| Formula | System | Method | Remark | Fermi contact term a$_{iso}$ for ⁶⁷Zn [MHz] | Smallest-magnitude principal value of the ⁶⁷Zn hyperfine tensor [MHz] | Intermediate-magnitude ⁶⁷Zn A-tensor principal component [MHz] | ⁶⁷Zn HFC tensor principal value of greatest magnitude [MHz] |
|---|---|---|---|---|---|---|---|
| amorphous InGaZnO4 of low density (4.75 g/cm³) | Zn atom (neighbours O at 1.89, 1.96, 1.96 and 2.07 Å; nearest metal Ga at 2.99 Å; 5.54 Å from the defect) at an O vacancy holding one H (charge 0; as H on metal; the missing O was bonded to 2 In and 1 Zn; nearest metals Zn at 1.7 Å, In at 2.3 Å, In at 2.4 Å, Ga at 3.2 Å and Ga at 3.7 Å) | LAK on r2SCAN geometries | not checked against measurements; a learned potential made the glass; the isotropic part lacks core polarization; this form is never the stable one in HSE06 | 11.0 | 9.9 | 10.3 | 12.9 |